Formula; System; Functional; Remark; Enthalpy change from the free reactants at 298 K [kJ/mol]
precursor complex in the gas-phase ligand metathesis of TaH3Br2 with SiH4 giving TaH4Br and SiH3Br; spin multiplicity 1; r2SCAN-D4//ωB97X-D3(BJ); not checked against measurements; -28.6